Computed values

HgMn(SeO4)2 (C2/m); r2SCAN+U; VB1–VB2 splitting in the spin channel of the VBM 0.28 eV
C28H24CoN18 (P-1); r2SCAN+rVV10; VB1–VB2 splitting in the spin channel of the VBM 0.01 eV; separation of the valence-band edges of the two spin channels 0.45 eV
flinkite (Mn<sub>3</sub>(AsO<sub>4</sub>)(OH)<sub>4</sub>); r2SCAN+U; VB1–VB2 splitting in the spin channel of the VBM 0.00 eV
Cu(BF<sub>4</sub>)F (P4/n); r2SCAN meta-GGA; VB1–VB2 splitting in the spin channel of the VBM 0.00 eV
Li<sub>2</sub>MnSiS<sub>4</sub> (I-4); r2SCAN meta-GGA; VB1–VB2 splitting in the spin channel of the VBM 0.04 eV
Ni<sub>2</sub>IBr<sub>3</sub> (P-3m1); r2SCAN+U+rVV10; VB1–VB2 splitting in the spin channel of the VBM 0.00 eV
NaPb<sub>2</sub>PuCl<sub>8</sub> (P2/m); r2SCAN+rVV10; VB1–VB2 splitting in the spin channel of the VBM 0.05 eV; separation of the valence-band edges of the two spin channels 1.40 eV
CuGaAlO<sub>4</sub> (P4<sub>1</sub>22); r2SCAN meta-GGA; VB1–VB2 splitting in the spin channel of the VBM 0.00 eV